DFT results

Formula & Symmetry & System & Method & ΔE_sub [eV] \\
\hline
Gd3O6Y & R-3 & yttrium-site aluminum (site 2 of 2), 1 in 4 & MACE-MPA-0+D3(BJ) (machine-learned potential) & 2.29 \\
Ge2Hf2PdZn & Pmc21 & zinc-site aluminum, 1 in 4 & DFT (r2SCAN) & -0.31 \\